{"compound": "TaCoRuSn", "space_group": "F-43m", "method": "r2SCAN meta-GGA", "effective density of valence states at 300 K [per cm³]": 2e+20, "distance to the next valence band of its spin [eV]": 0.00, "distance to the valence top of the other spin [eV]": 0.26}
{"compound": "KTlNiCl6", "space_group": "P-31c", "method": "r2SCAN+U+rVV10", "effective density of valence states at 300 K [per cm³]": 6.5e+20, "distance to the next valence band of its spin [eV]": 0.00, "distance to the valence top of the other spin [eV]": 0.22}
{"compound": "EuYGe2O7", "space_group": "C2", "method": "r2SCAN meta-GGA", "effective density of valence states at 300 K [per cm³]": 4.3e+20, "distance to the next valence band of its spin [eV]": 0.06, "distance to the valence top of the other spin [eV]": 0.45}
{"compound": "Sr2Co3O8", "space_group": "P-1", "method": "r2SCAN+U", "effective density of valence states at 300 K [per cm³]": 8.9e+19, "distance to the next valence band of its spin [eV]": 0.09, "distance to the valence top of the other spin [eV]": 0.14}
{"compound": "C26H28Cl2CuN4O8", "space_group": "P-1", "method": "r2SCAN+rVV10", "effective density of valence states at 300 K [per cm³]": 5e+20, "distance to the next valence band of its spin [eV]": 0.66, "distance to the valence top of the other spin [eV]": 0.65}
{"compound": "Ba3Cr2O8", "space_group": "Cc", "method": "r2SCAN+U", "effective density of valence states at 300 K [per cm³]": 2.5e+20, "distance to the next valence band of its spin [eV]": 0.00, "distance to the valence top of the other spin [eV]": 2.42}
{"compound": "K3OsO4(OH)2", "space_group": "P2_1/m", "method": "r2SCAN meta-GGA", "effective density of valence states at 300 K [per cm³]": 5.1e+20, "distance to the next valence band of its spin [eV]": 0.00, "distance to the valence top of the other spin [eV]": 1.38}
{"compound": "TiTaO4", "space_group": "Pc", "method": "r2SCAN+U", "effective density of valence states at 300 K [per cm³]": 2.9e+20, "distance to the next valence band of its spin [eV]": 0.00, "distance to the valence top of the other spin [eV]": 2.75}